First-principles data

formula  system  functional  remark  result
amorphous InZnO_x (In/Zn = 1/3)  Zn atom (bonded to 4 O; 3.30 Å from the defect) at an O vacancy (charge +2; the missing O was bonded to 1 In and 3 Zn; nearest metals Zn at 2.2 Å, Zn at 2.4 Å, Zn at 2.4 Å, In at 2.6 Å and Zn at 3.1 Å)  r²SCAN  such values missed their lab check; a learned potential made the glass  ⁶⁷Zn NQCC (C_Q) -15.6 MHz; asymmetry ηQ of the quadrupole coupling tensor 0.73
amorphous In-Ga-Zn-O (In:Ga:Zn = 1:3:2)  Zn atom (bonded to 4 O; 2.96 Å from the defect) at an O vacancy (charge 0; the missing O was bonded to 1 Ga and 3 Zn; nearest metals Zn at 1.2 Å, Ga at 1.4 Å, Zn at 3.0 Å, Zn at 3.2 Å and Ga at 3.2 Å)  HSE06 on r2SCAN geometries  such values missed their lab check; a learned potential made the glass; includes a lasting rearrangement of the glass  ⁶⁷Zn NQCC (C_Q) 38.1 MHz
amorphous In-Ga-Zn oxide (In:Ga:Zn = 2:1:3)  Zn atom (bonded to 4 O at 1.94 to 2.04 Å), defect-free, quenched sample 4  r2SCAN with semicore states  such values missed their lab check; a learned potential made the glass  ⁶⁷Zn NQCC (C_Q) -21.4 MHz
amorphous GaZnO_x (Ga/Zn = 1/1)  Zn atom (bonded to 4 O; 3.27 Å from the defect) at interstitial H (charge -1; as H on metal; nearest metals Zn at 1.6 Å, Zn at 1.8 Å, Ga at 2.9 Å, Zn at 3.2 Å and Zn at 3.3 Å)  r²SCAN  such values missed their lab check; a learned potential made the glass; usually not the lowest form at this charge  ⁶⁷Zn NQCC (C_Q) 41.8 MHz; asymmetry ηQ of the quadrupole coupling tensor 0.50